Simulation summary

* Mg at the Σ17 (410)[001] symmetric tilt grain boundary in fcc Cu, substituting for Cu 1.5 Å from the boundary plane, one solute atom per 0.79 nm²: DFT (r2SCAN) (remark: this method missed its lab check) segregation energy from a substitutional site in bulk Cu (negative if bound) -0.12 eV
* CH3CH on the Si-terminated IrSi(011) surface (axes b < a < c): rev-vdW-DF2 (remark: this method missed its lab check) formation energy (against CH4(g) and H2(g)) 1.23 eV
* the reaction Al(CH3CH(CH2)CH3)Br2* → Al(CH3CH(CH2)CH3)Br* + Br* on Al-terminated Al3Ta(110): optB88-vdW//rev-vdW-DF2 (remark: the same calculation in rev-vdW-DF2 missed its lab check; the top lies below the separated reactants or products) activation barrier from the adsorbed reactant 0.35 eV, energy of the transition state relative to the gas-phase reactant -1.90 eV
* interstitial H near SiO2 on the (0001) and (000-1) faces of 4H-SiC, 1.6 Å into the amorphous SiO2 from interface 1, the Si face, (0001), of 4H-SiC against SiO2, bonded to 1 O at charge +1, bonded to 1 Si at charge -1: TASK (remark: one site in one model; one charge is only metastable; the H stays a proton, with its electrons on the stack's own atoms; the same calculation in HSE06 missed its lab check) transition level above valence band of 4H-SiC (+1/0) 3.05 eV